Simulation summary

Calculations on an interstitial Ag atom (Ag_i) in alpha-aluminium oxide (charge 0, spin 1/2, about C3 symmetry, nucleus: Al with 3 O at 1.78 Å and 1 Ag at 2.17 Å, with the most spin) with DD-PBE0 on HSE06 geometries (remark: this charge is never the stable one; the isotropic part lacks core polarization) yield a ²⁷Al isotropic hyperfine coupling constant of 1340 MHz and a b(²⁷Al) = (A∥ − A_iso)/2 of 37.5 MHz.

With DFT-HSE06, we obtain for a Mg–Mg defect pair (MgAl–MgAl) in wurtzite aluminium nitride (charge -1, spin 1/2, about Cs symmetry, nucleus: Al with 4 N at 1.86 to 1.89 Å, 1.86 Å from the atom with the most spin, mean of 2 alike) (remark: the isotropic part lacks core polarization) a ²⁷Al isotropic hyperfine coupling constant of -26.2 MHz and a b(²⁷Al) = (A∥ − A_iso)/2 of 0.72 MHz.